Calculated properties

Crystal; Space group; System; Functional; Remark; Result; lab value
monoclinic boron arsenate (BAsO4); Cc, no. 9; -; r2SCAN+rVV10; -; energy of formation -1.8 eV per atom; -
B5C2; Pnma; -; r2SCAN; -; bulk modulus 255 GPa; -
LaCu3AlTc3O12; P21/m; -; r2SCAN+U; the magnetic order is undecided; net moment 0.1 μB per atom; -
In3Te4I; C2; light: sun, lifetime: 1, gap: HSE06, bands: semilocal; a photovoltaic cell's simulation (drift-diffusion, with HSE06's gap and AMSET on r2SCAN's bands); -; "cell efficiency in sunlight 18.0 %; open-circuit voltage in sunlight 0.80 V; short-circuit current per watt in sunlight 286 mA/W; fill factor in sunlight 78 %"; -
CrOsO4; I41md; -; r2SCAN+U; -; volume 10 Å³ per atom; -
trigonal Al3CO2; P321, no. 150; -; r2SCAN+rVV10; -; energy of formation -1.8 eV per atom; -
corundum-type gallium(III) oxide; -; -; r2SCAN; -; "density 6.46 g/cm³; cohesive energy 4.91 eV/atom"; "density = 6.44 g/cm³ (corundum, calculated from unit cell); Ga2O3 (C2/m): cohesive energy = 4.94 eV per atom (heats of formation)"
monoclinic CaThNb2O8; C2, no. 5; -; r2SCAN; -; calculated band gap 4.2 eV; -